Compound	System	Functional	Remark	Isotropic ²⁹Si hyperfine coupling a [MHz]	Axial ²⁹Si hyperfine coupling b (A∥ = a + 2b) [MHz]
diamond cubic Si	Nbᵢ, charge +1, spin 1, about C3v symmetry, nucleus: Si with 4 Si at 2.34 to 2.46 Å and 1 Nb at 2.81 Å, 2.81 Å from the atom with the most spin, mean of 3 alike	PBEsol on HSE06 geometries	sensitive to the k-mesh; the isotropic part lacks core polarization	0.04	-1.48